{"compound": "α-tungsten monoboride", "space_group": "I4₁/amd", "method": "r²SCAN", "interband contribution to ε_2 at 3 eV": 14, "interband contribution to ε_2 at 5 eV": 11}
{"compound": "CaYSi3", "space_group": "Cmcm", "method": "r²SCAN", "interband contribution to ε_2 at 0.5 eV": 69, "interband contribution to ε_2 at 0.75 eV": 35, "interband contribution to ε_2 at 1 eV": 35, "interband contribution to ε_2 at 1.25 eV": 30, "interband contribution to ε_2 at 1.5 eV": 22, "interband contribution to ε_2 at 2 eV": 15}